Computed values

PBEsol predicts that MgTlBiCl6 [P312, #149] has a calculated bandgap of 3.5 eV.

r2SCAN gives CaMgPt2Al [I-4m2, #119] a lattice parameter a of 4.113 Å, a unit-cell parameter c of 11.51 Å, a crystal density of 8.217 g/cm³ and an average nearest-neighbor distance ⟨dNN⟩ of 2.700 Å.